Calculated properties

Q: What does r²SCAN on r²SCAN+rVV10 geometries give for a surface F atom (bonded to Al, and to Mo of the adsorbate; level with the adsorbate-free surface's top heavy atom; one of 2 alike) beside intact adsorbed MoO2Cl2 on AlN(10-10), with one F on each top Al and one H on each top N (θ = 1.08 nm⁻²)?
A: The F Bader charge (ground state) is -0.86 e and the net Bader charge of the core-ionized fluorine atom, core-hole charge included is -0.05 e.

Q: What does r²SCAN on r²SCAN+rVV10 geometries give for an F atom (bonded to C, and to Hf of the surface; F-C 1.43 Å, F-surface Hf 2.43 Å) of intact adsorbed hexafluorobutadiene on pristine (001) facet of m-HfO₂ (θ = 0.95 nm⁻²) (remark: the surface is metastable, as it has a lower form; at best metastable, as a reacted form is lower; a bond of the surface opens)?
A: The F Bader charge (ground state) is -0.68 e, the net Bader charge of the core-ionized fluorine atom, core-hole charge included is 0.01 e and the ΔN_Bader of the adsorbate (core-hole state minus ground state, overestimates charge transfer) is 0.16.